Computed values

| Formula | Theory | d(Ge-N) to the leaving ligand in the reactant [Å] | Total Wiberg-Mayer bond order to the dissociating ligand | k_rel (relaxed force constant) of the bond undergoing dissociation [N/m] | Total Bader charge of the departing ligand in the reactant complex [e] | Vertical electronic dissociation energy (unrelaxed fragments) [kJ mol⁻¹] |
|---|---|---|---|---|---|---|
| gas-phase reaction GeH3(NH2) → GeH3 + NH2 | PBE0-D3(BJ) | 1.839 | 0.92 | 316 | -0.53 | 359 |
| gas-phase reaction GeH3(NCO) → GeH3 + NCO | PBE0-D3(BJ) | 1.831 | 0.80 | 305 | -0.66 | 417 |
| gas-phase reaction Ge(NMe2)(OH)3 → Ge(OH)3 + NMe2 | PBE0-D3(BJ) | 1.796 | 0.86 | 360 | -0.50 | 324 |
| gas-phase reaction Ge(NH2)2(NMe2)2 → Ge(NH2)(NMe2)2 + NH2 | PBE0-D3(BJ) | 1.831 | 0.86 | 316 | -0.54 | 383 |
| gas-phase reaction GeMe(NH2)3 → GeMe(NH2)2 + NH2 | PBE0-D3(BJ) | 1.836 | 0.86 | 312 | -0.56 | 381 |